DFT results

Zr2Pt9Sn (P4/mmm)
functional: r²SCAN
field gradient Vzz (Zr): 0.02 ×10²¹ V/m²
field gradient Vzz (Sn): 1.89 ×10²¹ V/m²
field gradient's asymmetry (Sn): 0.00